Calculated properties

trigonal Pt3Ga2 (P-3m1) | HSE06 (remark: doubtful: it includes the strain energy of another functional's geometry) | formation enthalpy -0.58 eV per atom
rhombohedral In3Ga4N4As3 (R3m) | SevenNet-l3i5 (machine-learned potential) | incompressibility 84 GPa